Sn at the Σ13 (510)[001] symmetric tilt grain boundary in bcc Mo, most stable site, one solute atom per 0.76 nm² / r2SCAN / shortest Sn-Mo distance from the solute: 2.98 Å / Bader charge of the Sn solute: -0.19 e / Voronoi volume of the Sn solute: 20.1 Å³